First-principles data

Calculations on the reaction AlI* + F* + HI(g) → AlI2* + HF(g) at a top Al atom (originally bonded to 2 O and 2 F) on amorphous Al2O3 film surface carrying 7.2 fluorine atoms per nm² (1.11 nm² supercell) with rev-vdW-DF2//r2SCAN+rVV10 (remark: not checked against measurements; a state may be metastable; one patch of a glass that a learned potential made; the surface is metastable, as it has a lower form) yield a ΔE_uptake of the ligand of 0.47 eV.

With r2SCAN meta-GGA, we obtain for a free-standing (110) slab, 4 nm thick, of cubic RhAl in Pm-3m (19-layer slab) (remark: not checked against measurements) a formation energy per atom relative to the parent bulk crystal at 0 K of 0.081 eV atom⁻¹ and a (E − E_bulk)/A at 0 K (A the nominal surface area) of 1.96 J/m2.

Calculations on an interstitial As atom in Si (spin state with total moment 0 μB for defect charge +1 and 1 μB for defect charge 0) with r2SCAN meta-GGA (remark: such energies were too low in their lab check) yield a vertical emission energy for recombination of a conduction band electron with the defect in charge state +1 of 0.36 eV and a vertical valence-band-to-defect transition energy, initial charge +1 of 0.41 eV.

With ωB97M-V//ωB97X-D3(BJ), we obtain for the gas-phase dissociation SiMe2(NEt2) → SiMe2 + NEt2 (remark: not checked against measurements) an energy required to break the bond at T = 0 K of 2.73 eV.

Calculations on MoO2(HCl)(NH2)Cl on Mo/N-terminated β-Mo2N(001) with optB88-vdW//rev-vdW-DF2 (remark: the same calculation in rev-vdW-DF2 missed its lab check; some starts fell apart, so it may be short-lived) yield a ΔE_form, energy zero set by solid Mo and HCl, NH3, H2O and H2 gases of -6.17 eV.

With r2SCAN meta-GGA, we obtain for a Zn atom (neighbours O at 1.86, 1.88 and 1.89 Å; nearest metal Zn at 3.09 Å; 2.22 Å from the defect) at an O vacancy (charge +2; the missing O was bonded to 1 Ga and 2 Zn; nearest metals Zn at 2.2 Å, Zn at 2.4 Å, Ga at 2.5 Å, Ga at 2.7 Å and Ga at 2.7 Å) in amorphous InGaZnO4 quenched at 270 K/ps (remark: not checked against measurements; a learned potential made the glass; includes a lasting rearrangement of the glass; without the cell's charged background, about 0.2 eV higher per unit of positive charge; with the core hole its sign may differ) an initial-state Zn 1s binding energy relative to the average for zinc in the defect-free film of 0.50 eV and an initial-state ΔBE(Zn 1s) vs. the same atom without the defect of 1.03 eV.

Calculations on Mo on Si's site in TiSi2 in Fddd (rich limits set by the pure elements or spontaneous vacancies, ignoring other compounds) with RPBE on r2SCAN geometries (remark: not checked against measurements) yield a heat of solution of bulk molybdenum at the Ti-rich limit of 0.83 eV and a heat of solution of bulk molybdenum at the Si-rich limit of 1.60 eV.

With ωB97M-V//ωB97X-D3(BJ), we obtain for the gas-phase dissociative ionization e⁻ + Re(NH2) → Re⁺ + NH2 + 2 e⁻ (remark: not checked against measurements; unsure, as CCSD(T) disagrees) a 0 K thermochemical limit for the reaction of 10.60 eV.

With r2SCAN-D4/SMD//B3LYP-D4, we obtain for Si(SiH3)F2-SiH3 + H2O (F⁻-assisted aqueous Si–Si cleavage, Si cluster model) (plus 3 explicit H2O, etchant conc. 1 M, proceeding associatively on a path other than the lowest found) (remark: this method missed its lab check) an activation free energy at 25 °C (largest rise from the reactants or any earlier minimum) of 65.6 kJ mol⁻¹.

Calculations on initially bare RuAl(110), after adsorbing 12.0 S per nm² (1.00 nm² cell) with r2SCAN+rVV10 (remark: a rebuilt layer, which a real surface needn't reach; from a provisional projection; r2SCAN+rVV10's magnetism here may be an artefact) yield a back-bond strength as mean ICOHP before modification, Ru–Al bonds that stay intact at surface Ru bonding to 3 added S of -1.91 eV and a final-state average ICOHP of the unbroken back bonds to Al of surface Ru atoms having 3 added S neighbors of -1.55 eV.

With ωB97M-V//ωB97X-D3(BJ), we obtain for gaseous IrF2Cl2 (name: dichlorodifluoroiridium) (remark: a ground state's spin is unsure; spin-contaminated) an energy change of the cation on relaxation from the neutral geometry of -0.62 eV.

Calculations on an O atom (bonded to 1 In and 2 Ga; to 2 In and 2 Ga without the defect; 1.86 Å from the defect) at interstitial H (charge +1; as a hydroxyl; nearest metals Zn at 2.4 Å, Ga at 2.5 Å, In at 2.6 Å, In at 2.9 Å and Ga at 3.0 Å) in amorphous In-Ga-Zn oxide (In:Ga:Zn = 3:2:1) with HSE06 on r2SCAN geometries (remark: such values missed their lab check; a learned potential made the glass) yield a ¹⁷O quadrupole coupling constant (C_Q) of 2.40 MHz.

Calculations on an intermediate in the gas-phase ligand-exchange reaction WF6 + AlH3 → WHF5 + AlH2F (S = 0, new bonds formed and old bonds not yet broken) with ωB97X-D3(BJ) yield an interatomic distance R(W-F) for the bond cleaved during the reaction of 2.15 Å, a Mayer bond order of the reaction's scissile W–F bond of 0.40, an interatomic distance R(Al-H) for the bond cleaved during the reaction of 1.77 Å, a Mayer bond order of the reaction's scissile Al–H bond of 0.31, a W-H bond distance (bond that forms during the reaction) of 1.81 Å and a W-H Mayer bond order (bond formed by the reaction) of 0.61.

Calculations on gaseous AgCl(PH3) (name: chloro(phosphine)silver) with B2GP-PLYP-D3(BJ)//ωB97X-D3(BJ) (remark: not checked against measurements) yield a vertical IP of 9.39 eV, an AIE of 9.30 eV, an EA (vertical) of 0.18 eV, an adiabatic electron affinity of 0.29 eV and a vertical detachment energy (VDE) of the anion of 1.00 eV.

Calculations on Ca on Ga's site at the intrinsic stacking fault on (111) in GaP in F-43m (charge -1) with r2SCAN (VASP) yield a Bader charge of Ca at the site nearest the fault plane of 1.4 e, a distance from Ca on the site closest to the fault plane to its nearest P neighbor of 2.667 Å, an off-center displacement of Ca at the site closest to the fault plane of 0.10 Å, a net atomic charge of Ca from Bader analysis, far from the fault of 1.4 e, a d_min(Ca–P) far from the fault of 2.657 Å and an off-center displacement of Ca far from the fault of 0.04 Å.

Calculations on isolated Mo atom on defective free-standing ML GaSe (one V_Se, upper face) with RPBE on r2SCAN+rVV10 geometries (remark: not checked against measurements; the top is a crossing of two electronic states; leaving the opening costs more) yield a trans-sheet penetration energy barrier measured from the deepest adsorption or binding site of 3.87 eV.

With r2SCAN+rVV10, we obtain for initially bare monoclinic HfO2(-111), after replacing 0.8 O per nm² by 2 Br each (1.31 nm² cell) (remark: from a provisional projection) a back-bond strength as mean ICOHP before modification, Hf–O bonds that stay intact at surface Hf bonding to 1 added Br of -4.36 eV and a final-state average ICOHP of the unbroken back bonds to O of surface Hf atoms having 1 added Br neighbors of -4.44 eV.

Calculations on an interstitial C atom in baddeleyite (ZrO2) (most favourable atomic arrangement for each defect charge) with DD-r2SCAN (remark: not checked against measurements) yield a lowest principal value of the elastic dipole tensor for q = +4, E_F = E_VBM (positive = expansive) of 9.3 eV, an intermediate principal component of the defect elastic dipole in charge state +4, Fermi energy at the valence-band maximum, positive for a defect that expands the host of 12.4 eV and a highest elastic dipole principal value for the defect with charge +4, Fermi level at the top of the valence band (expansion positive) of 26.1 eV.

Calculations on dissociation of adsorbed P2 into 2 P adatoms on the Si-terminated NbSi2(10-12) surface with harmonic transition-state theory on RPBE//rev-vdW-DF2 (remark: the surface itself rearranges) yield a log₁₀ of the forward rate constant k_f (s⁻¹) at 200 °C of 5.5, a log₁₀ of the forward rate constant k_f (s⁻¹) at 300 °C of 6.8 and a log₁₀ of the forward rate constant k_f (s⁻¹) at 400 °C of 7.8.

Calculations on substitutional Ge on the N site in GaN (charge state +2, total spin 3/2, approximate point group C3v) with PBEsol on HSE06 geometries yield a total net spin on gallium atoms of 0.62 electrons, a total net spin on germanium atoms of 1.13 electrons and a total net spin on nitrogen atoms of 1.25 electrons.

With optB88-vdW//rev-vdW-DF2, we obtain for the reaction CH2C(O)O* → CH2* + CO2* on Co(0001) (remark: not checked against measurements) a Δ_rE for separately adsorbed species of 0.31 eV.

Calculations on substitutional Li in cubic diamond (C) (defect charge +1, 2S = 2, Li in a relaxed off-centre position, n_def = 1×10²⁰ cm⁻³, phonon-carrier scattering not included) with PBEsol (partly with r2SCAN force constants) + T-matrix and Boltzmann transport (remark: the same calculation in r2SCAN missed its lab check on dopants that give free carriers; leaves out scattering by the defect's spin or reorientation; from a small supercell, whose images affect the defect strongly; rough, as a distortion around the defect is nearly unstable) yield a κ_L at 200 K of 1170 W/m·K, a κ_L at 400 K of 495 W/m·K and a κ_L at 600 K of 410 W/m·K.

Calculations on zinc blende AlN doped with 4.17% In on the cation sites (cell and ions relaxed to zero stress, single Al46In2N48 SQS cell) with HSE06 on r2SCAN+rVV10 geometries (remark: not checked against measurements) yield an E_VBM − E_VBM(wurtzite), aligned at the anions of -0.12 eV and a conduction band edge position relative to the wurtzite conduction band edge, aligned at the anions of -0.81 eV.

Calculations on a single Mg impurity in hydrogenated a-SiC with 42% H (E_F − E_VBM = E_g/2) with PBEsol on r2SCAN geometries (remark: not checked against measurements; the glass is a bond-switching model; no lower charge was tried) yield a most stable charge state of 0.00 e.

Calculations on the gas-phase dissociative electron attachment e⁻ + GeH2(SMe2) → GeH2⁻ + Me2S with CCSD(T)//ωB97X-D3(BJ) (remark: not checked against measurements) yield a 0 K thermochemical limit for the reaction of -0.11 eV.

With HSE06-D3(BJ)//r2SCAN+rVV10, we obtain for the reaction Y(acac)2* + Hacac(g) → Y(acac)3* + H* (on O) at a top Y atom (originally bonded to 5 O) on bare (111) facet of bixbyite-structured Y2O3 (1.94 nm² supercell) (remark: not checked against measurements; a state may be metastable) a ΔE_uptake of the ligand of -2.00 eV.

Calculations on an O atom (bonded to 2 Ga and 1 Zn; 3.85 Å from the defect) at an O vacancy holding two H (charge 0; as two H on metals; the missing O was bonded to 3 Ga; nearest metals Ga at 1.9 Å, Ga at 2.0 Å, Ga at 2.4 Å, Ga at 3.3 Å and Ga at 3.4 Å) in amorphous GaZnO_x (Ga/Zn = 2/1) with r2SCAN meta-GGA (remark: not checked against measurements; a learned potential made the glass; with the core hole its sign may differ) yield an initial-state O 1s binding energy relative to the average for oxygen in the defect-free film of -0.42 eV and an initial-state ΔBE(O 1s) vs. the same atom without the defect of 0.01 eV.

With r2SCAN meta-GGA, we obtain for an O atom (bonded to 3 Ga at 1.84 to 1.93 Å) (the lower in coupling of 2 such) in amorphous GaZnO_x (Ga/Zn = 5/1) (pristine structure from quench run 2) (remark: such values missed their lab check; a learned potential made the glass) a ¹⁷O quadrupole coupling constant (C_Q) of 5.02 MHz and an EFG asymmetry parameter η of 0.38.

With r2SCAN+rVV10//rev-vdW-DF2, we obtain for decomposition of adsorbed CCHCCCH(C)O to adsorbed CCHCC and adsorbed CCHO on the Ru(10-15) surface (remark: not checked against measurements) a Δ_rE for separately adsorbed species of -1.23 eV.

Calculations on the reaction Mo((CH3)3CN)2(N(CH3)2)2* → Mo(CH3C(CH2)(CH3)N)((CH3)3CN)(N(CH3)2)2* + H* on Mo(110) precovered with 3.4 C2H5 per nm² (supercell area of 1.75 nm²) with rev-vdW-DF2 (remark: this method missed its lab check on clean surfaces' barriers; the layer rearranges into a higher form than its reference, and a lower one may exist) yield an activation barrier relative to the adsorbed reactant of 0.72 eV, an E_a,app (from the gas-phase reactant) of -1.56 eV and a change in transition-state energy from the clean surface, with both energies relative to the gas of 2.36 eV.

Calculations on the third transition state in the aqueous cleavage of the Si-N bond of Si(NHSiH3)2F-NHSiH3 (a cluster model of silicon nitride) by NH2OH (by its O) (3 further explicit waters, etchant at 1 mol/L, associative path; at this point: Si-N breaks) with B3LYP-D4/C-PCM yield a Si(central)–N(leaving) bond length of 2.629 Å and an imaginary frequency magnitude of 95 cm-1.

Calculations on the gas-phase MoF5 + BH3 ligand-exchange product complex before dissociation into MoHF4 and BH2F (S = 1/2) with ωB97X-D3(BJ) yield a S − S(separated reactants) at 298 K and 1 bar of -146.3 J/(mol K), a F–B bond length (additional bond between the reactants) of 1.57 Å, a Mayer bond order (MBO) of the additional F–B bond linking the reactants of 0.60, a q_Hirshfeld (first reactant fragment) of 0.12 e and a N_α − N_β on the first reactant fragment of 0.98.